Computed values

Ba2TiTaO6 [P4/mmm, No. 123]
functional: PET-OMat-S (machine-learned potential)
lowest optical phonon at the zone centre (negative if imaginary): 98.20 cm⁻¹

HfZr3TiN5 [Cm], -2.4% uniaxial strain along [001]
functional: PBEsol
density of states within about 0.2 eV of the Fermi level: 0.354 states/eV per atom
energy relative to the unstrained cell: 6.834 meV/atom
uniaxial stress, positive in tension: -7.977 GPa

ordered W0.5Mo0.5Se3 [P4/mmm, No. 123]
functional: PET-MAD-S 1.6 (machine-learned potential)
volume: 29 Å³ per atom

beta-lithium orthophosphate, (100) plane strained biaxially by +0.75%
functional: PBE
lowest optical phonon at the zone centre (negative if imaginary): 156.5 cm⁻¹
mean electronic relative permittivity: 2.521
long-wavelength refractive index (mean over directions): 1.588
observed: unstrained Li3PO4 (lithiophosphate, Pmn21): refractive index = 1.55 (at 589 nm, least principal value)

PbZnTe2 [P-6m2, No. 187]
functional: HSE06@PBE
theoretical smallest direct gap: 0.957 eV

cinnabar-type mercury oxide, uniaxially strained by +1.5% along [1-100]
functional: r2SCAN+D3(BJ)-ATM
lowest optical phonon at the zone centre (negative if imaginary): 39.19 cm⁻¹
mean electronic relative permittivity: 5.452
long-wavelength refractive index (mean over directions): 2.335
observed: unstrained HgO (phase not stated): refractive index = 2.37 (at 589 nm, lower of two listed values)

B2NAs [P-4m2, No. 115], (110) plane strained biaxially by -0.5%
functional: GFN1-xTB (tight binding)
volume: 9 Å³ per atom

indium(II) sulfide, ultrathin sheet, biaxially strained in plane by +0.75%
functional: PBEsol
lowest optical phonon at the zone centre (negative if imaginary): 45.24 cm⁻¹

La5AgPb3 [P63/mcm, No. 193], (10-10) plane strained biaxially by +2.4%
functional: PBE
volume: 34 Å³ per atom

cobalt monoaluminide [Pmm2, No. 25], uniaxially strained by -2.25% along [001]
functional: PBEsol
magnetic moment: 0.3 μB per atom

Al3PAsSb [P3m1], +0.75% shear strain between [0001] and [11-20]
functional: PBEsol
lowest optical phonon at the zone centre (negative if imaginary): 51.55 cm⁻¹

NaBiHf2O6 [R3, No. 146], using the NaBiTi2O6 cell parameters
functional: LDA
theoretical smallest direct gap: 2.740 eV

Fe2MnNiB4 [Pm, No. 6]
functional: MACE-MPA-0 (machine-learned potential)
bulk modulus: 219 GPa

ScInN2 [Pmm2], +0.75% biaxial strain in the (001) plane
functional: PBEsol
electron effective mass: 0.23 electron masses

GaAl2B2As5 [Imm2, No. 44], uniaxially strained by -3% along [100]
functional: PBEsol
energy relative to the unstrained cell: 8.437 meV/atom
uniaxial stress, positive in tension: -4.916 GPa

rubidium auride [Pm-3m, No. 221], using the CsAu cell parameters
functional: LDA
bulk modulus: 13 GPa